Q: What does PBE0+D3(BJ)-ATM give for Zn2ZrTiO6 [C2/m] (remark: doubtful: it includes the strain energy of another functional's geometry)?
A: The energy relative to the composition-weighted average of ZnZrO3 and ZnTiO3 in their C2/m forms is 24.81 meV atom⁻¹.